We ran DFT-r2SCAN on a Rh_Hf center in ordered Hf0.5Zr0.5O2 [P-1] (atomically ordered alloy) and found that its Bader charge of the Rh atom in charge state +2 is 1.96 e, its Bader charge of the Rh atom in charge state +1 is 1.83 e, its Bader charge of the Rh atom in charge state 0 is 1.68 e, its Bader charge of the Rh atom in charge state -1 is 1.40 e, its Bader charge of the Rh atom in charge state -3 is 0.63 e and its Bader charge of the Rh atom in charge state -5 is -0.20 e. We ran r²SCAN+rVV10 on a Rh_As center in As2Se3 [C2/m] (4i lattice site, nearest-neighbour shell of 6 Se atoms, mean separation 2.68 Å) (remark: this charge state isn't settled) and found that its Bader charge of the Rh atom in charge state -2 is 0.34 e.